Task: estimate the r²SCAN + transition-state theory result for interstitial H in amorphous InGaZnO4 of low density (5.53 g/cm³) (168-atom sample no. 5) (remark: a learned potential made the glass; the activation energy is too high, to judge by measurements).
Answer: log10 D (cm²/s) at 100 °C, q = +1 -20.8, log10 D (cm²/s) at 200 °C, q = +1 -16.8, log10 D (cm²/s) at 300 °C, q = +1 -14.2 and log10 D (cm²/s) at 400 °C, q = +1 -12.3